Task: estimate the PET-OMat-S (machine-learned potential) result for tetragonal Ni$_2$CN (P4/mmm).
Answer: cell volume per atom 8.4 Å³/atom